First-principles data

* TiO2 (space group Cmcm), (100) surface, on: cation: r2SCAN+U E_ads(H2O) on a metal or metalloid ion -0.63 eV, E_ads(NH3) on a metal or metalloid ion -0.86 eV, E_ads(H2O) − E_ads(NH3) on a metal or metalloid ion 0.23 eV
* hexagonal La2O3 (lanthanum oxide) (space group P6_3mc), non-spin-polarized: DFT-r2SCAN ρ 6.49 g/cm^3, cohesive energy per atom 6.83 eV atom⁻¹ [experiment: La2O3 (P-3m1): density = 6.51 g/cm³ (theoretical full density), cohesive energy = 7.0141 eV per atom (0 K)]
* rhombohedral Cs8H3S (space group R-3m): DFT-r2SCAN calculated energy band gap 0.00 eV
* monoclinic Cs3LiAg2TeS2 (space group P2_1/m): HSE06+D3 magnetic moment per atom 0.00 μB/atom
* tetragonal GeSi4C5 (space group I-4), ion: Cu, by: interstitial, directions: 1: a learned potential (on structures that it relaxed and DFT didn't) ML-potential diffusion barrier for interstitial copper along the most favourable path 1.76 eV
* orthorhombic OsC2O2I2 (space group Pbca): DFT-r2SCAN ρ 4.47 g/cm^3, energy above the convex hull of competing phases -38 meV/atom, cohesive energy per atom 5.10 eV atom⁻¹
* tetragonal Nb8Si11As5 (space group P4mm): DFT-r2SCAN calculated energy band gap 0.00 eV
* orthorhombic Ca2Hf3S8 (space group Pbam): DFT-r2SCAN average volume per atom 24.7 Å³ per atom
* monoclinic CaMg3Ni2H8 (space group C2/c): DFT-HSE06 calculated minimum direct energy gap 2.19 eV
* monoclinic CrW5O18 (space group P2_1): DFT-r2SCAN magnetic moment per atom 0.00 μB/atom
* orthorhombic Fe2CoSn (space group Cmcm): DFT-r2SCAN highest magnetic moment on any atom 2.88 Bohr magnetons, magnetic polarization J 1.53 T, absolute value of the spin polarization at E_F 29 %, energy change from FM to the most stable non-FM ordering 37 meV per magnetic atom
* Nb10ZnAl4 (space group I4/m): DFT-r2SCAN bulk modulus B_0 157 GPa
* orthorhombic MoGa2 (space group Cmcm): DFT-HSE06 average volume per atom 15.0 Å³ per atom
* Y2Cu2O5 (space group Pna21): a learned potential, on slabs that it relaxed and DFT didn't weighted surface energy ⟨γ⟩ from the Wulff construction (slabs optimised with an ML potential, not with DFT) 1.20 J/m2, area fraction of the dominant facet family in the Wulff shape (MLIP-relaxed slabs, no DFT relaxation) 47 %, Wulff shape flatness (MLIP-relaxed slabs, no DFT relaxation) 1.08, elongation of the equilibrium crystal shape from slabs relaxed with a machine-learned potential rather than DFT 1.1, sphericity of the equilibrium crystal shape from slabs relaxed with a machine-learning potential rather than DFT 0.90
* orthorhombic LaY2S4 (space group Cmcm), (001) facet: DFT-r2SCAN (remark: on the LaS side of (001), nearest to La) activation barrier E_a for H2(ads) dissociation calculated with the r2SCAN functional 0.70 eV, energy barrier for dissociating gaseous H2 on the surface (r²SCAN) 0.55 eV, H2 dissociated-state energy with the fragments next to each other (r2SCAN meta-GGA) -1.04 eV, E_TS for H2 dissociation in r2SCAN 0.55 eV
* monoclinic Bi2O2(C4O4) (space group C2/m): DFT-HSE06 calculated minimum direct energy gap 3.76 eV